Computed values

* germanium oxide (Pccn, No. 56), +4.5% isotropic strain within the (001) plane: DFT-r2SCAN lattice parameter a 5.195 Å, cell length b 9.167 Å, c-axis lattice parameter 8.355 Å, density ρ 3.493 g/cc, mean nearest-neighbour distance 1.746 Å, shortest Ge nearest-neighbour distance 1.733 Å; vs observed: unstrained GeO2 (argutite, P42/mnm): density = 6.28 g/cm³ (from X-ray cell)
* Sn4C3Ge (R3m, No. 160): DFT (LDA) average volume per atom 18 Å3/atom
* In2GaAlO6 (P-6m2), +2% biaxial strain in the (11-20) plane, other dimensions held: DFT-PBEsol (remark: without LO-TO splitting) maximum zone-center phonon frequency (no LO-TO splitting) 663 cm-1
* Pb2SnSSe2 (Immm, No. 71), +1.5% [100] uniaxial strain, lateral dimensions fixed: PET-OMat-S (machine-learned potential) energy difference ΔE with respect to the unstrained lattice 1.541 meV per atom, axial stress under uniaxial loading (tensile positive) 1.147 GPa
* GeReS2Se2 (P3m1, No. 156): DFT (LDA) net magnetic moment μ 0.1 μB per atom
* ordered Ge0.75Si0.25O2 (C2/m, No. 12): DFT-r2SCAN harmonic mean of the directional hole effective masses 1.291 m₀
* Se (P3121), -1% uniaxial strain along [0001]: PBE+D3(BJ) energy difference ΔE with respect to the unstrained lattice 0.491 meV per atom, axial stress under uniaxial loading (tensile positive) -0.670 GPa
* Fe3PdN (Pm-3m), -2.4% biaxial strain in the (001) plane: DFT-PBE net magnetic moment μ 1.6 μB per atom
* ordered Mg0.25Hg0.25Zn0.5S (P3m1, No. 156), -2.4% isotropic strain within the (0001) plane: DFT-PBE lattice parameter a 3.886 Å, c-axis lattice parameter 13.34 Å, density ρ 4.605 g/cc, mean nearest-neighbour distance 2.385 Å, shortest Hg nearest-neighbour distance 2.538 Å, longest Hg–X distance (X = first-shell neighbor) 2.538 Å
* aluminium niobate (Cmmm, No. 65), +3% [001] uniaxial strain, lateral dimensions fixed: SevenNet-l3i5 (machine-learned potential) energy difference ΔE with respect to the unstrained lattice 12.39 meV per atom, axial stress under uniaxial loading (tensile positive) 12.17 GPa
* GeSc2SeTe3 (Imm2, No. 44), -2.4% isotropic strain within the (001) plane: DFT-PBE theoretical lowest direct band-gap energy E_dir 0.375 eV
* ZrN (Fm-3m), on the lattice of NbN: DFT-r2SCAN mean density of states in a window of roughly ±0.2 eV centred on EF 0.285 states/eV per atom, Fermi-surface average of vF 11.47 10⁵ m/s
* Pb3Ge2S5 (R-3m, No. 166): DFT-PBEsol theoretical E_gap 0.0 eV
* tetragonal SrHfO3 (I4/mcm), +2.25% uniaxial strain along [100]: r²SCAN+rVV10 theoretical E_gap 4.4 eV; vs observed: unstrained SrHfO3 (cubic perovskite, Pm-3m): band gap = 6.1 eV
* PtVSi (P63/mmc), +1.5% biaxial strain in the (0001) plane: DFT-PBEsol relative change in the (0001) interplanar spacing -1.370 %
* ordered InAs0.75P0.25 (P-43m, No. 215), +2.4% isotropic strain within the (001) plane: PBE+D3(BJ) (remark: doubtful: differences from other cells or methods may come from unequal k-meshes, smearings or other settings) wavenumber of the lowest-lying optical phonon at the Brillouin zone centre (negative if imaginary) 40.54 cm-1